Calculated properties

non-crystalline SiO2 with 4.1 surface OH groups per square nanometer, HfCl4 adsorbed on a full inhibitor layer of 1,3-diisopropylimidazol-2-ylidene (bound by IiPr + H* → C9H17N2*; 0.7 per nm²), 1.45 nm² supercell; transition-state theory on ωB97M-V//r2SCAN+rVV10 (remark: not checked against measurements; one patch of a glass that a learned potential made; the slab has a lower form; with estimated vibrations); Arrhenius activation energy of molecular desorption (250 °C) 2.69 eV; log10 of the rate constant of molecular desorption in s⁻¹ (150 °C) -14.1; log10 of the rate constant of molecular desorption in s⁻¹ (250 °C) -8.0; log10 of the rate constant of molecular desorption in s⁻¹ (350 °C) -3.8